Calculated properties

Calculations on free-standing 2H-WSe2 monolayer with an C interstitial inside the layer with rev-vdW-DF2 (remark: the same atoms are lower as another defect; not checked against measurements) yield a formation energy when neutral (from graphite) of 3.45 eV.

Calculations on (CH)_S in free-standing monolayer 2H-WS2 with r2SCAN+rVV10 (remark: a carrier spreads over the cell; not checked against measurements) yield a formation energy when neutral (from graphite, H2 gas and α-S) of 2.56 eV.

Calculations on Bi-for-Te substitution in a freestanding 2H-phase MoTe2 monolayer with rev-vdW-DF2 (remark: not checked against measurements) yield an E_f^0 referenced to solid bismuth and solid tellurium of 1.45 eV.

Calculations on Y-for-Se substitution in a freestanding 2H-phase MoSe2 monolayer with rev-vdW-DF2 (remark: not checked against measurements) yield a formation energy when neutral (from hcp Y and solid Se) of 1.38 eV.

Calculations on single Sn vacancy in a freestanding 1T-SnS2 monolayer with r2SCAN+rVV10 (remark: the same atoms are lower as another defect; depends on the cell's size; not checked against measurements) yield a q = 0 formation energy w.r.t. α-Sn of 4.45 eV, a formation energy of the neutral defect under Sn-rich conditions of 4.45 eV and a formation energy of the neutral defect under S-rich conditions of 3.07 eV.

With rev-vdW-DF2, we obtain for Nb-for-Mo substitution in a freestanding 2H-phase MoS2 monolayer (remark: not checked against measurements) a neutral formation energy from bcc Nb and bcc Mo of -0.22 eV.

Calculations on Ti on N's site in free-standing monolayer h-BN with rev-vdW-DF2 (remark: the same atoms are lower as another defect; depends on the cell's size; a lower bound, as the guest's own compounds aren't counted; not checked against measurements) yield a neutral-state formation energy at B-rich chemical potentials, with hexagonal close-packed titanium as the Ti source of 7.11 eV and a neutral-state formation energy at N-rich chemical potentials, with hexagonal close-packed titanium as the Ti source of 9.66 eV.

Calculations on Se-substitutional Br in freestanding ML InSe with DFT-HSE06 (remark: depends on the cell's size; a lower bound, as the guest's own compounds aren't counted; not checked against measurements) yield an In-rich formation energy for charge state q = 0, with bromine supplied from solid Br of -0.19 eV and a Se-rich formation energy for charge state q = 0, with bromine supplied from solid Br of 1.11 eV.

Calculations on free-standing 1T-PtSe2 ML with O2 in place of one Se atom with rev-vdW-DF2 (remark: depends on the cell's size; not checked against measurements) yield a neutral defect formation energy referenced to O2 gas and solid Se of -0.57 eV.